Calculated properties

Within r2SCAN+rVV10//rev-vdW-DF2, WCl6 adsorbed on W(110) (remark: the same calculation in rev-vdW-DF2 missed its lab check; some starts fell apart, so it may be short-lived) is found to have an adsorption energy (negative if bound) of -3.80 eV and a formation energy (against W(s), HCl(g) and H2(g)) of -4.95 eV.